{"compound": "monoclinic indium oxide (In2O3)", "space_group": "C2/m", "system": "(1 1 0) surface, 9.5 Å film", "observed": "In2O3 (Ia-3): ionisation energy = 8.15 eV", "method": "rev-vdW-DF2", "ionization energy [eV]": 6.29}
{"compound": "B6N3AsP2", "space_group": "P31m", "system": "(10-10) surface, 13.0 Å film", "method": "HSE06@PBE", "ionization energy [eV]": 4.30}